First-principles data

Within r2SCAN molecular dynamics, the recoil ejection of MoCl2 from the surface of clean Mo(110) + 4.8 Cl/nm² (kick along the outward normal to the group MoCl2 as a whole with ligands that it shared with its neighbours, which has 10 Mo-Mo and 4 Cl-Mo bonds to the surface and whose Mo lies 1.82 Å below the highest atom, 0.84 nm² cell at 0 K, one trajectory after a recoil of 9.885 eV) is found to have an instantaneous restoring force experienced by the MoCl2 moiety at time 16.05 fs of 4.58 eV/Å, an instantaneous restoring force experienced by the MoCl2 moiety at time 33.48 fs of 4.33 eV/Å, an instantaneous restoring force experienced by the MoCl2 moiety at time 55.82 fs of 2.77 eV/Å, an instantaneous restoring force experienced by the MoCl2 moiety at time 77.63 fs of 2.22 eV/Å, an instantaneous restoring force experienced by the MoCl2 moiety at time 108.65 fs of 1.99 eV/Å and an instantaneous restoring force experienced by the MoCl2 moiety at time 148.84 fs of 1.34 eV/Å.